DFT results

We ran PBEsol on VC2 (vanadium carbide) (space group P6/mmm) (constrained to the VB2 lattice) and found that its mean nearest-neighbour distance is 1.907 angstrom and its mean distance d_avg of the 3 nearest atoms from the C site is 1.721 angstrom. We ran PBEsol on In2S3 (indium sulfide) (space group Cc) and found that its mean nearest-neighbour distance is 2.457 angstrom, its cell length a is 11.96 angstrom, its b lattice parameter is 6.936 angstrom, its c is 7.344 angstrom, its conventional unit cell angle β is 123.5 ° and its mean distance d_avg of the 4 nearest atoms from the In site is 2.514 angstrom. When MgZnO2 (magnesium zinc oxide) (space group P3m1) (uniaxially strained by +4.5% along [0001], zero transverse strain) is calculated with PBEsol, the mean nearest-neighbour distance is 1.999 angstrom, the minimum distance from O to its nearest neighbors is 1.988 angstrom and the d_max from O to its first coordination shell is 2.028 angstrom. When Pt2STe (space group Fmmm) is calculated with PBEsol, the mean nearest-neighbour distance is 2.422 angstrom and the b lattice parameter is 7.380 angstrom. When AsGa2P (space group R-3m) (constrained to the Al2PAs lattice) is calculated with PBEsol, the mean nearest-neighbour distance is 2.542 angstrom and the mean distance d_avg of the 6 nearest atoms from the Ga site is 2.573 angstrom. When ZnO (zinc oxide) (space group F-43m) (+2.25% biaxial strain in (001), no Poisson relaxation) is calculated with PBEsol, the mean nearest-neighbour distance is 2.000 angstrom, the minimum distance from Zn to its nearest neighbors is 2.000 angstrom and the d_max from Zn to its first coordination shell is 2.000 angstrom. We ran PBEsol on TaNbN2 (tantalum niobium nitride) (space group P-6m2) (constrained to the TaNbC2 lattice) and found that its mean nearest-neighbour distance is 2.253 angstrom and its mean distance d_avg of the 6 nearest atoms from the N site is 2.257 angstrom. When the Lu-Zn-Sn compound LuZnSn (space group F-43m) (constrained to the LuAuSn lattice) is calculated with PBEsol, the mean nearest-neighbour distance is 2.840 angstrom and the mean distance d_avg of the 8 nearest atoms from the Zn site is 2.840 angstrom. We ran PBEsol on ZrN (space group Fm-3m) (on the lattice of TiN) and found that its mean nearest-neighbour distance is 2.102 angstrom and its mean distance d_avg of the 6 nearest atoms from the Zr site is 2.102 angstrom. We ran PBEsol on Mg2ZnO3 (space group I4/mmm) (+2.25% biaxial strain in the (001) plane, other dimensions held) and found that its mean nearest-neighbour distance is 2.108 angstrom, its minimum distance from O to its nearest neighbors is 2.094 angstrom and its d_max from O to its first coordination shell is 2.167 angstrom. When Ruddlesden-Popper O4Sr2Ti (-3% biaxial strain in (001), no Poisson relaxation) is calculated with PBEsol, the mean nearest-neighbour distance is 2.069 angstrom, the minimum distance from Ti to its nearest neighbors is 1.880 angstrom and the d_max from Ti to its first coordination shell is 1.996 angstrom. We ran PBEsol on AlBNSb (space group R3m) (constrained to the AlBNAs lattice) and found that its mean nearest-neighbour distance is 1.776 angstrom and its mean distance d_avg of the 3 nearest atoms from the Sb site is 2.136 angstrom. We ran PBEsol on rock salt PbSe (-1.5% biaxial strain in (111), no Poisson relaxation) and found that its mean nearest-neighbour distance is 3.017 angstrom, its minimum distance from Pb to its nearest neighbors is 3.017 angstrom and its d_max from Pb to its first coordination shell is 3.017 angstrom. When Ag2Ga3 (space group P-3m1) is calculated with PBEsol, the mean nearest-neighbour distance is 2.635 angstrom, the cell length a is 4.385 angstrom, the c is 5.490 angstrom and the mean distance d_avg of the 11 nearest atoms from the Ag site is 2.825 angstrom. We ran PBEsol on the Sc-Pt compound ScPt (space group Pm-3m) (constrained to the ScRu lattice) and found that its mean nearest-neighbour distance is 2.742 angstrom and its mean distance d_avg of the 8 nearest atoms from the Pt site is 2.742 angstrom. When Pt2Ga3 (space group P-3m1) (on the lattice of Ni2Ga3) is calculated with PBEsol, the mean nearest-neighbour distance is 2.354 angstrom and the mean distance d_avg of the 11 nearest atoms from the Pt site is 2.552 angstrom. We ran r2SCAN on GeMgO2 (space group R-3m) (constrained to the MgGeN2 lattice) and found that its mean nearest-neighbour distance is 2.058 angstrom and its mean distance d_avg of the 6 nearest atoms from the O site is 2.117 angstrom. When ScB2C2 (space group P4/mbm) (on the lattice of YB2C2) is calculated with PBEsol, the mean nearest-neighbour distance is 1.743 angstrom and the mean distance d_avg of the 16 nearest atoms from the Sc site is 2.685 angstrom. When the Au-In compound AuIn2 (space group Fm-3m) (+3% biaxial strain in (111), no Poisson relaxation) is calculated with PBEsol, the mean nearest-neighbour distance is 2.856 angstrom, the minimum distance from In to its nearest neighbors is 2.856 angstrom and the d_max from In to its first coordination shell is 2.902 angstrom. We ran PBEsol on the Nb-Ru-Pt-Cu compound NbRuPtCu (space group P4mm) (constrained to the NbRuPtAl lattice) and found that its mean nearest-neighbour distance is 2.643 angstrom and its mean distance d_avg of the 12 nearest atoms from the Cu site is 2.728 angstrom. We ran PBEsol on the Cu-Al compound CuAl2 (space group Cmcm) (constrained to the TiAl2 lattice) and found that its mean nearest-neighbour distance is 2.723 angstrom and its mean distance d_avg of the 12 nearest atoms from the Cu site is 2.813 angstrom. We ran PBEsol on rhombohedral AlLaO3 (+1% biaxial strain in (0001), no Poisson relaxation) and found that its mean nearest-neighbour distance is 2.031 angstrom, its minimum distance from Al to its nearest neighbors is 1.917 angstrom and its d_max from Al to its first coordination shell is 1.917 angstrom. When galena (PbS) (space group Fm-3m) (+3% biaxial strain in the (111) plane, other dimensions held) is calculated with r2SCAN, the mean nearest-neighbour distance is 3.047 angstrom, the minimum distance from S to its nearest neighbors is 3.047 angstrom and the d_max from S to its first coordination shell is 3.047 angstrom. We ran PBEsol on the Sr-Pd compound SrPd5 (space group P6/mmm) (constrained to the SrAg5 lattice) and found that its mean nearest-neighbour distance is 2.878 angstrom and its first-shell ⟨d⟩ at the Pd site is 2.806 angstrom.